WC-type NbN, -1% uniaxial strain along [0001]
functional: MACE-MPA-0 (machine-learned potential)
energy relative to the unstrained cell: 2.292 meV/atom
uniaxial stress, positive in tension: -6.767 GPa

TaNb5N6 (No. 155), at 3 GPa
functional: PBE
lattice constant a: 5.107 Å
lattice constant c: 17.26 Å
density: 9.324 g/cm³
mean distance to the nearest neighbour: 2.221 Å
shortest distance from Nb to its first shell of neighbours: 2.224 Å
longest distance from Nb to its first shell of neighbours: 2.235 Å

Au (No. 229)
functional: MACE-MPA-0 (machine-learned potential)
energy relative to the fcc structure: 24.37 meV/atom

Sn2Ge3Se5 (C2/m)
functional: PBEsol
volume: 23.4 Å³ per atom

Ta3Nb3C2S4 (No. 164)
functional: rev-vdW-DF2
density of states within about 0.4 eV of the Fermi level: 0.688 states/eV per atom

ordered Zr0.4Ti0.6N (No. 12)
functional: PET-OMAD-S (machine-learned potential)
volume: 10.3 Å³ per atom

Mn3Ga (No. 11)
functional: PBE
volume: 12.4 Å³ per atom

TiGe2TaO6 (No. 225)
functional: PBE
density of states within about 0.2 eV of the Fermi level: 0.436 states/eV per atom

ordered Hf0.25Ti0.75O2 (No. 65)
functional: optB88-vdW
remark: doubtful
electron effective mass: 1.07 electron masses

Cu2GaInO4 (P-3m1)
functional: MACE-MPA-0 (machine-learned potential)
shear modulus (Hill average): 43.81 GPa
Young's modulus (Hill average): 118.1 GPa
elastic constant C11: 176.9 GPa
elastic constant C12: 83.61 GPa
elastic constant C13: 87.24 GPa
elastic constant C33: 336.9 GPa

Pd
functional: PBE
bulk modulus: 170 GPa
experimental value: bulk modulus = 195 GPa (fcc, 0 K)

AgHfS2 (No. 160)
functional: revPBE
volume: 20.1 Å³ per atom

Zr3Nb2O10 (C2/m), -0.8% uniaxial strain along [100]
functional: PBEsol
longest distance from O to its first shell of neighbours: 2.553 Å
mean transverse strain: 0.317 %

PdNiGe2 (P21/m), +1% biaxial strain in the (001) plane
functional: PBE
lattice constant a: 5.662 Å
lattice constant b: 3.593 Å
lattice constant c: 6.026 Å
density: 8.409 g/cm³
mean distance to the nearest neighbour: 2.426 Å
shortest distance from Ni to its first shell of neighbours: 2.362 Å

Mn2OS (No. 166), spins alternating (10-11) planes
functional: LDA
magnetic moment: 0.00 μB per atom

ZrW2N3 (No. 139)
functional: MACE-MPA-0 (machine-learned potential)
formation energy: -0.61 eV per atom